Simulation summary

At the hybrid DFT (HSE06) level, ordered AlP0.8As0.2 (Cm, monoclinic) shows a calculated band gap of 2.16 eV.
According to RS-DDH, K2TeBr4I2 (I4/m, tetragonal) has a calculated widest gap near the Fermi level of 2.950 eV and a calculated gap between filled and empty levels of 2.950 eV.
According to HISS, BeCu2SiTe4 (I-42m) has a calculated widest gap near the Fermi level of 1.240 eV and a calculated gap between filled and empty levels of 1.240 eV.
At the DFT (r2SCAN) level, a neutral Au-on-V antisite in V6IrAu (Pm-3) (32-atom cell) shows a density of states within about 0.4 eV of the Fermi level of 0.976 states/eV per atom.